Simulation summary

formula & case & theory & remark & lowest principal static permittivity & middle principal static permittivity & highest principal static permittivity \\
\hline
perovskite-structured BaTiO3 & (110) film clamped to the lattice of SrRuO3, space group Amm2, pseudocubic axes a ≤ b, single domain at 0 K and fixed strain & DFT-PBEsol & the same calculation in r2SCAN+rVV10 missed its lab check; the cell is polar, so this may be a frozen ferroelectric's response & 41.1 & 52.1 & 169 \\
Sr-site-substituted SrTiO3 in the perovskite structure (3 Ba per 4 f.u.) & lowest arrangement found, (110) film at 0% biaxial strain, space group Pm, pseudocubic axes a ≤ b, single domain at 0 K and fixed strain & DFT-PBEsol & the same calculation in r2SCAN+rVV10 missed its lab check; for one orientation of the dopants; the cell is polar, so this may be a frozen ferroelectric's response; omits the quantum motion that keeps real SrTiO3 non-polar & 44.2 & 89.8 & 91.8 \\
Ge-doped rutile TiO2 (1 Ge replacing Ti in 8 formula units) & (110) layer locked in plane to the RuO2 lattice, single-domain monoclinic Cm, parent rutile cell with b ≥ a, all lattice vectors held fixed, 0 K & DFT-PBEsol & the same calculation in r2SCAN+rVV10 missed its lab check; a very soft mode makes the permittivity uncertain normal to the film; for one orientation of the dopants; the cell is polar, so this may be a frozen ferroelectric's response; undoped rutile TiO2 comes out much too soft & 151 & 291 & 319 \\
TiO2 (rutile) & (111) layer at 25% of the full epitaxial strain imposed by IrO2, C2/m symmetry, ideal rutile setting with a ≤ b, single-domain response at constant strain and 0 K & r2SCAN+rVV10 with PBEsol's Born charges and ε∞ & this method missed its lab check; its symmetry isn't settled; undoped rutile TiO2 comes out much too soft & 169 & 279 & 427 \\